DFT results

According to r2SCAN + T-matrix and Boltzmann transport, the Si vacancy in zinc blende Ge0.5Si0.5 (modeled as ordered, q = +2 defects at 1E20/cm³, 300 K, single-mode relaxation-time approximation, no phonon scattering by electrons or holes) (remark: this method missed its lab check on dopants that give free carriers; the change in the bonds probably reaches beyond the atoms calculated; the real, disordered material conducts heat much less well; a lower structure may have been missed; this charge state may not be the stable one; rough, as an atom is too loosely held to be harmonic; sensitive to a small gap between the defect's levels) has a frequency below which phonons carry 50% of the heat of 2.0 THz and a phonon MFP at 50% thermal conductivity accumulation of 53 nm.